## NiV (space group Pnma, orthorhombic), niobium-for-vanadium substitution (Nb<sub>V</sub>) (10-fold site), 1-in-16 replacement
DFT (r2SCAN) results
a-axis length: 9.596 angstrom
b: 3.962 angstrom
unit-cell parameter c: 5.014 angstrom
average distance from the dopant site to its 10 nearest neighbors: 2.566 angstrom
relative change in volume per atom: 1.366 %

## Ni<sub>2</sub>Zr<sub>2</sub>Sc (1 0 0) surface (space group P4/mbm, tetragonal), t<sub>film</sub> = 3.6 Å
MACE-MPA-0 (machine-learned potential) results
surface energy: 1.70 J m⁻²

## Pb<sub>3</sub>SeTe<sub>2</sub> (0 1 0) surface (space group Pmmn, orthorhombic), t<sub>film</sub> = 6.4 Å
rSCAN results
valence band maximum below the vacuum level: 4.65 eV

## Pt<sub>3</sub>SeS<sub>5</sub>, aluminum-for-platinum substitution (Al<sub>Pt</sub>) (next to 6 S) in a sheet, 1-in-9 replacement
HISS results
remark: doubtful
E<sub>vac</sub> − E<sub>CBM</sub>: 6.16 eV

## SnGe<sub>7</sub> (space group P-4m2, tetragonal), neutral germanium vacancy (V<sub>Ge</sub>) (site 2 of 4), calculated in a cell of 32 atoms
DFT-PBEsol results
calculated occupied-unoccupied gap: 0.000 eV

## AlIn<sub>4</sub>PSb<sub>4</sub> (1 0 0) surface (space group Imm2, orthorhombic), t<sub>film</sub> = 4.4 Å
r2SCAN+SOC results
valence band maximum below the vacuum level: 5.19 eV

## LuTeH (space group P-6m2, hexagonal)
r2SCAN+D3(BJ)-ATM+SOC results
hole effective mass (harmonic mean over directions): 0.185 m₀

## MgKSbBr<sub>4</sub>Cl<sub>2</sub> (space group C2, monoclinic)
PBEsol+D3(BJ) results
remark: doubtful: it relaxed to a cell whose proportions differ from the given one's by over 8%
mean atomic volume: 29.3 A^3/atom

## Y3AsS2 (space group Immm)
SevenNet-l3i5 (machine-learned potential) results
mean atomic volume: 22.4 A^3/atom

## La4HfAs5 (space group I4), (100) surface, 9.4 Å film
r2SCAN+SOC results
work function: 3.07 eV

## Ir2AuZn4 (space group Cmmm), Cd substituting for Zn (11-fold site), 1 in 16
DFT (r2SCAN) results
a-axis length: 5.939 angstrom
b: 8.653 angstrom
unit-cell parameter c: 4.239 angstrom
average distance from the dopant site to its 11 nearest neighbors: 2.837 angstrom
relative change in volume per atom: 1.452 %

## Fe2P-type Pt<sub>2</sub>Ge
DFT-PBEsol results
bulk modulus B: 207 GPa

## Ni<sub>2</sub>PtFe<sub>4</sub>Mn (space group Cm, monoclinic)
optPBE-vdW results
net magnetic moment μ: 1.91 μB/atom

## GaCo<sub>4</sub>Sc<sub>5</sub> (1 1 0) surface (space group P4/mmm, tetragonal), t<sub>film</sub> = 4.4 Å
HSEsol results
electronic density of states near the Fermi level (within about 0.2 eV): 0.449 states/eV per atom
near-E<sub>F</sub> spin polarization: -36.30 %
max. atomic spin moment m<sub>s</sub>: 1.756 μB

## In<sub>5</sub>IrCe (space group P4/mmm, tetragonal), gallium-for-indium substitution (Ga<sub>In</sub>) (12-fold site), 1-in-20 replacement
HSE12 results
electronic density of states near the Fermi level (within about 0.4 eV): 0.270 states/eV per atom
near-E<sub>F</sub> spin polarization: -4.39 %
max. atomic spin moment m<sub>s</sub>: 0.979 μB

## SrNiSnGe2 (space group I4mm, no. 107), neutral tin on the germanium site (Sn_Ge), 25 atoms per supercell, pure elements as reference
PET-MAD-S 1.6 (machine-learned potential) results
E<sub>form</sub>: 0.08 eV